First-principles data

At the dielectric-dependent range-separated hybrid r2SCAN level, Sb_Bi in free-standing monolayer BiOCl (remark: the defect holds the carrier little better than the perfect sheet does; no stable state was found at the charge between them; a charge is only barely stable; such values missed their lab check) shows a trap level Et − Ev (0/2-) of 4.79 eV, a trap depth Ec − Et (0/2-) of 0.14 eV and a (0/-2) transition level referenced to vacuum of -4.02 eV.
According to DFT (r2SCAN), a hydrogen interstitial paired with a zirconium-for-gallium substitution (H_i–Zr_Ga) in monoclinic Ga2O3 (in its lowest form at each charge) (remark: the pair may not be bound; not checked against measurements) has a trap level Et − Ev (2+/0) of 2.86 eV, a pressure coefficient of ε(+2/0) − EV of 3 meV/GPa and a d[EC − ε(+2/0)]/dP of 42 meV/GPa.
According to hybrid DFT (HSE06), a rhodium-for-magnesium substitution (Rh_Mg) in rock-salt MgO (net spin 1 μB at charge +2 and 0 μB at charge +1) has a trap level Et − Ev (2+/+) of 0.67 eV and a trap depth Ec − Et (2+/+) of 5.87 eV.
At the r2SCAN with HSE06 band edges level, a vanadium-for-hafnium substitution in tetragonal HfO2 (remark: less sure for a partly filled d or f shell; the host's gap may be too narrow; this method missed its lab check) shows a trap level Et − Ev (-/2-) of 4.72 eV and a trap depth Ec − Et (-/2-) of 1.65 eV.
According to hybrid DFT (HSE06), an oxygen interstitial paired with nitrogen at a substitutional site (O_i–N_Ge) in diamond-cubic Ge (net spin 0 μB at charge +1 and 1 μB at charge 0) has a trap level Et − Ev (+/0) of 0.26 eV and a trap depth Ec − Et (+/0) of 0.54 eV.
According to DFT (r2SCAN), a rhenium-for-gallium substitution (Re_Ga) in zinc-blende GaAs (in its lowest form at each charge) has a trap level Et − Ev (+/0) of 0.14 eV, a pressure coefficient of ε(+1/0) − EV of -16 meV/GPa and a d[EC − ε(+1/0)]/dP of 126 meV/GPa.
At the HISS level, an aluminum-for-silicon substitution paired with an aluminum-for-silicon substitution (Al_Si–Al_Si) in 4H-SiC (space group #186) (on the hexagonal site of Si and the hexagonal site of Si, net spin 1 μB at charge -1 and 0 μB at charge -2) (remark: the pair isn't bound at some charges; this method missed its lab check) shows a trap level Et − Ev (-/2-) of 1.02 eV and a trap depth Ec − Et (-/2-) of 2.66 eV.
At the DFT (r2SCAN) level, a tantalum-for-hafnium substitution (Ta_Hf) in HfZrO4 (space group #7) (net spin 0 μB at charge -3 and 1 μB at charge -4) (remark: one charge would lose its carrier to a band; the host itself traps this carrier about as well; this method missed its lab check) shows a trap level Et − Ev (3-/4-) of 4.63 eV and a trap depth Ec − Et (3-/4-) of -0.17 eV.
At the DD-RSH-CAM level, Pb on B's site in BN (space group F-43m) (remark: spin-orbit coupling matters here, and is left out; not converged with the cell's size; this method missed its lab check) shows a trap level Et − Ev (+/0) of 5.48 eV and a trap depth Ec − Et (+/0) of 1.06 eV.
At the r2SCAN+rVV10 with HSE06 band edges level, Y on Sb's site in stibnite Sb2S3 (space group Pnma) (on the 4c site with 5 S neighbours at a mean 2.70 Å) (remark: a lower state may be missing; the carriers may be the host's own; less sure for a partly filled d or f shell) shows a trap level Et − Ev (2+/0) of 0.37 eV, a trap depth Ec − Et (2+/0) of 1.46 eV, a trap level Et − Ev (0/2-) of 1.44 eV and a trap depth Ec − Et (0/2-) of 0.39 eV.
According to HISS, a missing oxygen atom paired with a carbon-for-oxygen substitution (v_O–C_O) in α-quartz SiO2 (space group #154) (net spin 2 μB at charge 0 and 1 μB at charge -1) (remark: the spin is unsure; this method missed its lab check) has a trap level Et − Ev (0/-) of 5.20 eV and a trap depth Ec − Et (0/-) of 3.77 eV.
At the DD-RSH-CAM level, a silicon-for-oxygen substitution (Si_O) in MgAl2O4 spinel (space group #227) (remark: the host's gap may be too wide) shows a trap level Et − Ev (+/0) of 5.83 eV, a trap depth Ec − Et (+/0) of 3.40 eV, a trap level Et − Ev (0/-) of 6.79 eV, a trap depth Ec − Et (0/-) of 2.44 eV, a trap level Et − Ev (-/2-) of 7.28 eV and a trap depth Ec − Et (-/2-) of 1.96 eV.
According to r2SCAN+rVV10 with HSE06 band edges + a hydrogenic model with r2SCAN's band mass, an erbium-for-magnesium substitution (Er_Mg) in MgZnSe2 (space group #115) (an ordered alloy) (remark: the host's gap may be too narrow; this method missed its lab check; 4f levels left out) has a trap level Et − Ev (+/0) of 2.90 eV and a trap depth Ec − Et (+/0) of 0.04 eV.
At the r2SCAN with HSE06 band edges level, P on O's site in cubic Y2O3 (space group Ia-3) (remark: an unsure finite-size correction; the host's gap may be too narrow; this method missed its lab check) shows a trap level Et − Ev (7+/5+) of 0.95 eV and a trap depth Ec − Et (7+/5+) of 4.70 eV.
At the r2SCAN with HSE06 band edges level, a bismuth-for-silicon substitution (Bi_Si) in HfSiO4 (space group #141) (remark: spin-orbit coupling matters here, and is left out; an unsure finite-size correction; may be too deep; the carriers may be the host's own; a charge may not be stable; the host's gap may be too narrow; this method missed its lab check) shows a trap level Et − Ev (3-/4-) of 6.58 eV, a trap depth Ec − Et (3-/4-) of 0.66 eV, a trap level Et − Ev (4-/5-) of 6.63 eV and a trap depth Ec − Et (4-/5-) of 0.62 eV.
According to DFT (r2SCAN), a Tc atom occupying a Zn lattice site in zincite (ZnO) (total spin moment of 3 μB in the +2 charge state and 4 μB in the +1 charge state, with a metastable structure in the +2 charge state) (remark: this method missed its lab check) has a trap level Et − Ev (2+/+) of 1.15 eV and a trap depth Ec − Et (2+/+) of 0.11 eV.
At the DD-RSH-CAM level, Sr on Si's site in beta-Si3N4 (space group P63/m) (remark: a charge may not be stable) shows a trap level Et − Ev (0/-) of 1.86 eV and a trap depth Ec − Et (0/-) of 5.01 eV.
At the hybrid DFT (HSE06) level, a boron-for-phosphorus substitution (B_P) in InAlP2 (space group #115) shows a trap level Et − Ev (0/-) of 0.50 eV, a trap depth Ec − Et (0/-) of 1.77 eV, a trap level Et − Ev (-/2-) of 1.01 eV and a trap depth Ec − Et (-/2-) of 1.26 eV.
At the hybrid DFT (HSE06) level, an yttrium-for-zirconium substitution paired with a lanthanum-for-zirconium substitution (Y_Zr–La_Zr) in baddeleyite (ZrO2) (in its lowest form at each charge) (remark: the pair may not be bound; its two charges lie on unlike sites or axes; not checked against measurements) shows a trap level Et − Ev (0/2-) of 1.11 eV, a pressure coefficient of ε(0/-2) − EV of 4 meV/GPa and a d[EC − ε(0/-2)]/dP of -8 meV/GPa.
According to DFT (r2SCAN), a copper-for-titanium substitution (Cu_Ti) in rutile TiO2 (space group #136) (net spin 2 μB at charge -1 and 1 μB at charge -2) (remark: depends on the cell's size; this method missed its lab check) has a trap level Et − Ev (-/2-) of 0.67 eV and a trap depth Ec − Et (-/2-) of 1.55 eV.
According to hybrid DFT (HSE06), a rhenium-for-zirconium substitution (Re_Zr) in zircon-type ZrSiO4 (remark: spin-orbit coupling matters here, and is left out; less sure for a partly filled d or f shell; the host's gap may be too narrow) has a trap level Et − Ev (3+/2+) of 0.83 eV, a trap depth Ec − Et (3+/2+) of 5.63 eV, a trap level Et − Ev (2+/+) of 2.00 eV, a trap depth Ec − Et (2+/+) of 4.46 eV, a trap level Et − Ev (+/0) of 3.06 eV and a trap depth Ec − Et (+/0) of 3.40 eV.
At the G0W0@r2SCAN + r2SCAN relaxation energies level, a gold-for-aluminum substitution (Au_Al) in luzonite Ga3AlAs4 (space group #215) (an ordered alloy) (remark: not converged with the cell's size; spin-orbit coupling matters here, and is left out; less sure for a partly filled d or f shell; a lower state may be missing; not checked against measurements) shows a trap level Et − Ev (0/-) of 0.55 eV.
According to r2SCAN+rVV10 + spin-orbit coupling, Hf adsorbed on free-standing monolayer 1T-SnS2 (remark: the adatom has sunk in, nearly as a split interstitial; such values missed their lab check) has a trap level Et − Ev (2+/+) of 0.83 eV, a trap depth Ec − Et (2+/+) of 1.13 eV and a (+2/+1) transition level referenced to vacuum of -6.28 eV.
According to hybrid DFT (HSE06), a nitrogen-for-oxygen substitution paired with a molybdenum-for-indium substitution (N_O–Mo_In) in cubic In2O3 (in its lowest form at each charge) (remark: its two charges lie on unlike sites or axes; not checked against measurements) has a trap level Et − Ev (2+/+) of 2.25 eV, a pressure coefficient of ε(+2/+1) − EV of -14 meV/GPa and a d[EC − ε(+2/+1)]/dP of 51 meV/GPa.
According to hybrid DFT (HSE06), Zn on Al's site next to interstitial H in α-Al2O3 (space group R-3c) (net spin 1 μB at charge +1 and 0 μB at charge 0) has a trap level Et − Ev (+/0) of 0.56 eV and a trap depth Ec − Et (+/0) of 7.55 eV.
According to hybrid DFT (HSE06), an argon interstitial (Ar_i) in ferroelectric SrBi2Ta2O9 (remark: the carriers may be the host's own; a lower state may be missing; the guest may have taken a host atom's site; the host's gap is unsure; this method missed its lab check) has a trap level Et − Ev (2+/0) of 1.81 eV and a trap depth Ec − Et (2+/0) of 1.95 eV.
According to DD-RSH-CAM, a molybdenum-for-aluminum substitution (Mo_Al) in InAl3As4 (space group #215) (an ordered alloy) (remark: less sure for a partly filled d or f shell) has a trap level Et − Ev (+/0) of 0.89 eV.
At the HSE06 on r2SCAN geometries level, an extra Ru atom in amorphous Y2O3 (mean over cells' lowest sites) (remark: not checked against measurements; a learned potential made the glass) shows a trap level Et − Ev (4+/3+) of 1.47 eV, a trap level Et − Ev (3+/2+) of 2.19 eV, a trap level Et − Ev (2+/+) of 3.32 eV and a trap level Et − Ev (+/0) of 3.41 eV.
According to DD-RSH-CAM, a niobium-for-lanthanum substitution (Nb_La) in rhombohedral LaAlO3 (space group #167) (remark: less sure for a partly filled d or f shell; r2SCAN misplaces the host's 4f levels; the host's gap may be too wide) has a trap level Et − Ev (2+/+) of 3.28 eV, a trap depth Ec − Et (2+/+) of 3.14 eV, a trap level Et − Ev (+/0) of 3.99 eV, a trap depth Ec − Et (+/0) of 2.43 eV, a trap level Et − Ev (0/-) of 5.74 eV and a trap depth Ec − Et (0/-) of 0.67 eV.
At the DFT (r2SCAN) level, an added W atom in a-SiCN:H (H content 21 at.%) (mean over cells' lowest sites) (remark: not checked against measurements; the glass is a bond-switching model; the guest binds to a flaw of the glass in some cells) shows a trap level Et − Ev (3+/2+) of 0.10 eV, a trap level Et − Ev (2+/+) of 0.29 eV and a trap level Et − Ev (+/0) of 0.78 eV.
According to G0W0@r2SCAN + r2SCAN relaxation energies, As on Zn's site in zinc-blende ZnS (space group F-43m) (remark: a charge may not be stable; an unsure finite-size correction; the host's gap may be too narrow; not converged with the cell's size; not checked against measurements) has a trap level Et − Ev (3+/2+) of 0.30 eV.
At the r2SCAN with HSE06 band edges level, a nickel interstitial (Ni_i) in alpha-quartz GeO2 (space group #152) (remark: a lower state may be missing; less sure for a partly filled d or f shell; a charge may not be stable; the host's gap may be too narrow) shows a trap level Et − Ev (0/-) of 5.42 eV and a trap depth Ec − Et (0/-) of 0.06 eV.